We ran r2SCAN with half a core hole on the mean spectrum of 32 random O atoms in InGaZnO4 in a low-density amorphous state at 5.24 g/cm³ (undefected, smeared by 1 eV, with the energy correction that puts the ZnO peak at its measured position) (remark: such values missed their lab check; a learned potential made the glass) and found that its E_onset (O K-edge, σ = 0.25 Mb) is 531.94 eV, its centroid energy of the O K-edge absorption spectrum between 528 and 548 eV is 538.85 eV and its E_peak of the O K-edge absorption (single peak) is 536.8 eV.

When an O atom (neighbours Ga at 1.84 Å (which has 4 O), Ga at 1.92 Å (4 O), Zn at 2.03 Å (4 O); 2.14 Å from the defect) at an O vacancy (charge 0; the missing O was bonded to 1 In, 2 Ga and 1 Zn; nearest metals Ga at 1.6 Å, In at 1.7 Å, Ga at 2.1 Å, Zn at 2.5 Å and Zn at 3.6 Å) in amorphous oxide with a metal composition of In:Ga:Zn = 1:2:1 (1 eV broadening applied, energy calibrant: measured ZnO peak) is calculated with LAK with a full core hole on r2SCAN geometries (remark: such values missed their lab check; a learned potential made the glass), the E_onset (O K-edge, σ = 0.25 Mb) is 531.53 eV, the centroid energy of the O K-edge absorption spectrum between 528 and 548 eV is 538.87 eV, the 1st peak energy in O K-XANES (of 5 peaks) is 533.0 eV, the photon energy of O K-edge absorption peak 2 of 5 is 537.3 eV, the O K-edge absorption peak energy (3rd of 5 peaks) is 539.5 eV and the energy position of peak 4 of 5 in the O K-edge X-ray absorption near-edge structure is 543.8 eV.